HSE06 (partly with r²SCAN force constants) + T-matrix and Boltzmann transport run on cubic diamond (C), Ba_C center, uncharged defects, concentration 1×10^20 cm^-3 (remark: the same calculation in r2SCAN missed its lab check; from a small supercell, whose images affect the defect strongly) finished: average defect scattering rate of 4 THz phonons from the force-constant difference alone = 0.29 ns⁻¹, average defect scattering rate of 6 THz phonons from the force-constant difference alone = 1.5 ns⁻¹, average defect scattering rate of 8 THz phonons from the force-constant difference alone = 5.3 ns⁻¹, average defect scattering rate of 12 THz phonons from the force-constant difference alone = 45 ns⁻¹, average defect scattering rate of 16 THz phonons from the force-constant difference alone = 230 ns⁻¹, average defect scattering rate of 24 THz phonons from the force-constant difference alone = 160 ns⁻¹
HSE06 (partly with r²SCAN force constants) + T-matrix and Boltzmann transport run on 4H-SiC in P63mc, interstitial Li, 4H polytype, charge +1, no free-carrier scattering, 1e20 defects/cm³ (remark: the same calculation in r2SCAN missed its lab check on dopants that give free carriers; the defect's scattering is probably a little low) finished: average defect scattering rate of 2 THz phonons from the force-constant difference alone = 0.034 ns⁻¹, average defect scattering rate of 3 THz phonons from the force-constant difference alone = 0.17 ns⁻¹, average defect scattering rate of 4 THz phonons from the force-constant difference alone = 0.52 ns⁻¹, average defect scattering rate of 6 THz phonons from the force-constant difference alone = 2.8 ns⁻¹, average defect scattering rate of 8 THz phonons from the force-constant difference alone = 16 ns⁻¹, average defect scattering rate of 12 THz phonons from the force-constant difference alone = 59 ns⁻¹
HSE06 (partly with r²SCAN force constants) + T-matrix and Boltzmann transport run on GaInO4Zn in R3m, As_In center, ordered host, 1×10²⁰ defects per cm³ in charge state 0 (remark: the same calculation in r2SCAN missed its lab check; the real, disordered material conducts heat much less well) finished: average defect scattering rate of 0.5 THz phonons from the force-constant difference alone = 0.015 ns⁻¹, average defect scattering rate of 1 THz phonons from the force-constant difference alone = 0.22 ns⁻¹, average defect scattering rate of 1.5 THz phonons from the force-constant difference alone = 1.3 ns⁻¹, average defect scattering rate of 2 THz phonons from the force-constant difference alone = 4.9 ns⁻¹, average defect scattering rate of 3 THz phonons from the force-constant difference alone = 57 ns⁻¹, average defect scattering rate of 4 THz phonons from the force-constant difference alone = 73 ns⁻¹
HSE06 (partly with r²SCAN force constants) + T-matrix and Boltzmann transport run on β-Ga2O3 in C2/m, Si_Ga center, tetrahedral Ga position, defect charge +1, defect conc. 1E20/cm³, carrier–phonon scattering omitted (remark: the same calculation in r2SCAN missed its lab check on dopants that give free carriers; the defect's scattering is probably a little low; the longest shear waves are probably too slow) finished: average defect scattering rate of 1 THz phonons from the force-constant difference alone = 0.21 ns⁻¹